Computed values

bilayer of H-MoSTe (Te-Mo-S from the bottom) on MoSe2 midway between AbA BaB and AbA CbC stacking, stacking written from the bottom layer up, anion sites capitalized, lattice mismatch fully accommodated by strain by HSE06-D3(BJ) on r2SCAN+rVV10 geometries (remark: not checked against measurements; sensitive to the layer spacing, which this method didn't relax) -> total energy minus that of the AbA BaB stacking sequence 54.14 meV per unit cell